DFT results

Within r2SCAN+U, triclinic Mn6O5F7 in P1, No. 1 is found to have an enthalpy of formation of -2.44 eV/atom.